Task: estimate the DFT (r2SCAN) result for Ni$_{14}$Ca$_3$Si (space group Cmmm, No. 65) (remark: the magnetic order is undecided).
Answer: largest atomic moment 0.59 μB, magnetisation 0.24 T, size of the spin polarisation at Fermi level 58 % and lead of parallel spins over the best other order 3 meV per magnetic atom

Task: estimate the DFT (r2SCAN) result for InNi$_2$Sm$_2$ (space group Cmmm, No. 65) (remark: 4f moments left out).
Answer: net magnetic moment 0.00 μB/atom

Task: estimate the r2SCAN+U result for tenorite (CuO).
Answer: formation energy -0.80 eV/atom
As measured, it has a formation enthalpy of -157 kJ/mol (298 K).

Task: estimate the DFT (r2SCAN) result for Ti3FeAs2 (space group P-4m2).
Answer: volume 15.1 Å³/atom

Q: What does DFT (r2SCAN) give for ZrTi2N (space group P63/mmc)?
A: The net magnetic moment is 0.00 μB/atom.

Task: estimate the DFT (r2SCAN) result for NiTh$_2$P$_2$ (space group P6$_3$/mmc, No. 194).
Answer: bulk modulus 136 GPa

Task: estimate the r2SCANh result for Sn$_7$AlO$_{16}$ (space group Immm, No. 71).
Answer: volume 11.6 Å³/atom

Q: What does DFT-PBEsol give for NiFe$_8$ (space group I4/mmm, No. 139)?
A: The largest atomic moment is 2.48 μB, the magnetisation is 2.32 T, the size of the spin polarisation at Fermi level is 7 % and the lead of parallel spins over the best other order is 137 meV per magnetic atom.